r²SCAN run on monoclinic PbLiCsSe2 in C2/m finished: average volume per atom = 35 Å^3/atom
HSE06 run on W5S7Se3, 2D form finished: calculated largest gap near EF = 2.338 eV, calculated energy gap between occupied and unoccupied states = 2.338 eV
PBEsol run on rhombohedral SnGe3Si2N8 in R-3m, Ga-on-Si substitution (Ga_Si), 1 of 4 replaced (remark: doubtful: the moment doesn't fit the electron count, so bands are partly filled on this k-mesh) finished: total magnetic moment per cell = 0.887 Bohr magnetons, maximum local spin moment = 0.098 Bohr magnetons
PBEsol run on tetragonal PdTa in P4/nmm, Ga-on-Ta substitution (Ga_Ta), 1 of 16 replaced finished: near-Fermi-level density of states (DOS, window half-width ≈ 0.4 eV) = 0.508 states/eV per atom
r²SCAN run on cubic Fe4MoTa in F-43m finished: near-Fermi-level density of states (DOS, window half-width ≈ 0.4 eV) = 0.764 states/eV per atom, spin polarisation in the vicinity of the Fermi level = 9.96 %, maximum local spin moment = 2.472 Bohr magnetons
PBEsol run on rhombohedral NiPtSr2O6 in R-3 finished: lattice parameter a = 5.552 Å, unit cell dimension c = 12.99 Å
r²SCAN run on monoclinic ReNb3Se8 in Cm finished: magnetic moment = 0.1 μB/atom
PBEsol+DMFT run on tetragonal CoTbC in P42/mmc finished: largest local d moment surviving at long times in the paramagnet = 0.575 Bohr magnetons, instantaneous d-shell moment (maximum over sites) = 1.521 Bohr magnetons
HSE06+D3(BJ) run on hexagonal In2SeS in P63mc, Al-on-In substitution (Al_In) (site 1 of 4), 1 of 24 replaced finished: substitutional energy = -0.5 eV
r²SCAN run on hexagonal In9Co2Ca in P6/mmm, Fe-on-Co substitution (Fe_Co), 1 of 6 replaced finished: substitutional energy = 0.8 eV
HSE06 run on KP in P212121, (100) surface, 12.0 Å film finished: VBM depth below vacuum = 2.5 eV
PBEsol run on monoclinic ZnInScSe3 in P21/m, neutral Se vacancy defect (Vac_Se) (next to 1 Sc and 3 Zn), periodic cell with 24 atoms finished: calculated largest gap near EF = 0.969 eV, calculated energy gap between occupied and unoccupied states = 0.969 eV
PBEsol run on tetragonal Zn2Pd9V in P4/mmm, neutral vanadium vacancy defect (Va_V), vs. pure elements, 48 atoms/cell finished: ΔEf = 2.8 eV
PET-OMat-S (machine-learned potential) run on Ca5Au4Ge in P4/mmm, (110) surface, 7.5 Å film finished: E_surf = 0.5 J m⁻²
r²SCAN run on hexagonal GaScMg in P63/mmc, (10-10) surface plane, 4.1 Å slab finished: mean nearest-neighbour distance = 2.820 Å, slab thickness d between the centres of the outermost atoms = 3.039 Å, smallest interatomic separation = 2.761 Å
PBEsol run on rhombohedral Zn2Cd2KAs3 in R-3m (remark: without LO-TO splitting) finished: maximum zone-center phonon frequency (no LO-TO splitting) = 221 cm^-1